- the Σ41 (540)[001] symmetric tilt grain boundary in bcc W: r2SCAN closest W-W approach 2.48 angstrom